| Compound | Space group | Case | Functional | Result | experiment |
|---|---|---|---|---|---|
| Pt2S3Se | P21/m, #11 | isolated sheet, 2 layers thick | r2SCAN+D3(BJ) | electron affinity 4.74 eV | - |
| Sc2CrO6 | I-42m, #121 | - | r2SCAN | volume 11.6 Å³/atom | - |
| Ag2HPO4 | P3112, #151 | Ag-site Pt (PtAg) (5-fold site), 1-in-6 replacement | MACE-MPA-0 (machine-learned potential) | substitution energy 1.27 eV | - |
| Ta4NbW11 | P-4m2, #115 | neutral W vacancy (VW) (site 3 of 7), simulation box of 32 atoms | PBEsol | density of states within about 0.4 eV of the Fermi level 0.577 states/eV per atom | - |
| HfWS4 | P21 | - | PBEsol | lattice constant a 5.701 Å; lattice constant b 6.247 Å; lattice constant c 5.898 Å; density 7.835 g/cm³; mean distance to the nearest neighbour 2.446 Å; β of the conventional cell 98.11 ° | - |
| AlN | P42/mnm, #136 | - | HSE06 | calculated band gap 5.24 eV | AlN (wurtzite, P63mc): band gap 6.2 eV (298 K) |
| Ta3W3Mo | R3m | Cr substituting for Mo, 1 in 4 | r2SCAN | substitution energy 0.94 eV | - |
| Hf3Ta2NbC6 | P-3m1, #164 | Hf-site Ti (TiHf) (site 2 of 2), 1-in-9 replacement | r2SCAN | lattice constant a 3.202 Å; lattice constant c 15.74 Å; mean distance from the doped site to its 6 nearest neighbours 2.257 Å; change in volume per atom -0.938 % | - |